First-principles data

the carbon-depositing step CC(CF3)O* → CF3CO* + C* on the (100) face of iridium was studied in RPBE//rev-vdW-DF2 (remark: not checked against measurements), where its reaction energy (each species adsorbed separately) equals -0.73 eV.